Within r2SCAN, a neutral oxygen-site vacancy in Sr₃ScRhO₆ (space group R3̄c, rhombohedral) (O-rich) is found to have a formation energy before geometry optimization of 5.39 eV and a Δμ_tot of 0.0 μB. N on Se's site in ZnRh2Se4 (space group Fd-3m) was studied in r²SCAN with HSE06 band edges, where its number of unpaired electrons per defect of charge +1 equals 0.00, its number of unpaired electrons per defect of charge 0 equals 1 and its number of unpaired electrons per defect of charge -1 equals 0.00. A (1 2 0)-oriented surface of AgTeO₂(NO₃) (space group Pbcn, orthorhombic) (terminated by a half-occupied layer of Ag₂O₄ over O, O, Te, O, N, N, O, Te, O, O, Ag₂O₄ and O, from the bulk band edges) was studied in HSE06, where its ionization energy equals 6.98 eV. C on O's site in BaSi4O9 (space group P-6c2) (site 6k at 0.4 0.26 0.25) was studied in r²SCAN with HSE06 band edges (remark: further charges may be stable), where its acceptor ionization energy (-1/0) equals 3.00 eV, its (-1/0) level's depth below the conduction band minimum equals 3.19 eV, its (-2/-1) level relative to the valence band maximum equals 4.67 eV and its (-2/-1) level's depth below the conduction band minimum equals 1.52 eV. an Ag₃PO₄(1 1 2) slab (space group I4̄2m, tetragonal) (terminated by O over Ag₃P, from the bulk band edges) was studied in r2SCAN, where its ionization energy equals 6.44 eV. Within RPA+ on r²SCAN's orbitals, Laᵢ migration in SiC (3C, triply positive) (remark: this method missed its lab check) is found to have a barrier to long-range migration in 3D of 3.22 eV. Within HSE06, a pair made of boron at the aluminum position and silicon at the aluminum position in wurtzite AlN (space group P6₃mc, hexagonal) is found to have a spin magnetic moment in the +2 charge state of 1 μB, a spin magnetic moment in the +1 charge state of 0 μB, a spin magnetic moment in the 0 charge state of 1 μB and a spin magnetic moment in the -1 charge state of 0 μB. Within r²SCAN with HSE06 band edges, chlorine at the oxygen position in Ruddlesden-Popper Ba₂ZrO₄ (site 4e at 0 0 0.16) (remark: further charges may be stable) is found to have a (0/+1) level relative to the valence band maximum of 4.60 eV and a donor ionization energy (0/+1) of 0.01 eV. Within r2SCAN, a La₃SiN₄F(0 1 1) slab (space group Pnma, orthorhombic) (terminated by F over La, from the bulk band edges) is found to have an ionization energy of 2.78 eV. Within r2SCAN, Ge₃Sb₄O₁₂ (space group I4̄3d, cubic) is found to have a shortest Ge–O distance of 1.75 angstrom and a shortest Sb–O distance of 2.01 angstrom. Within HSE06, a pair made of beryllium at the indium position and an indium-site vacancy in zinc blende InP (space group F4̄3m, cubic) (remark: Be_In–v_In can rearrange into a lower defect; shallow levels aren't counted) is found to have a lowest stable charge state q_min of -3 e. Within HSE06, a strontium-site vacancy in ordered Ba₀.₂₅Sr₀.₇₅F₂ (space group Pm3̄m, cubic) (remark: further charges may be stable) is found to have a (-2/-1) level relative to the valence band maximum of 1.62 eV and a (-2/-1) level's depth below the conduction band minimum of 7.01 eV. Within r2SCAN, Y₂Ru₂O₇ pyrochlore is found to have an enthalpy of formation of -2.46 eV per atom. Within r²SCAN with HSE06 band edges, nitrogen at the oxygen position in La₆WO₁₂ (space group R3̄, rhombohedral) (site 18f at 0.04 0.86 0.89, in the growth that favours it most) is found to have a ΔEf(q = +3) with the Fermi energy at the VBM of -1.88 eV, a ΔEf(q = +2) with the Fermi energy at the VBM of -1.30 eV, a ΔEf(q = 0) with the Fermi energy at the VBM of 2.26 eV and a ΔEf(q = -1) with the Fermi energy at the VBM of 3.51 eV. Within r²SCAN with HSE06 band edges, interstitial F in ZrO2 (space group Pca21) is found to have a zero-phonon line energy E_ZPL for capture of an electron by the defect with charge 0 of 4.14 eV, a structural relaxation energy after a defect of charge 0 captures an electron of 1.59 eV, a luminescence peak if a centre of charge 0 captures an electron radiatively of 2.55 eV and a PL band width W(300 K) for electron capture by the 0 state of 0.80 eV. Within r²SCAN with HSE06 band edges, a selenium-site vacancy in PtSnSe (space group Pca2₁, orthorhombic) (remark: further charges may be stable) is found to have a (0/+2) level relative to the valence band maximum of 0.42 eV and a (0/+2) level's depth below the conduction band minimum of 0.23 eV.